First-principles data

## TbWFe11 (Imm2, orthorhombic)
r2SCAN results
compression modulus: 150 GPa

## Ba2PbCeO6 (R-3, rhombohedral)
HSE06, of the electrons alone, at long wavelengths results
birefringence: 0.027
refractive index (RI): 2.132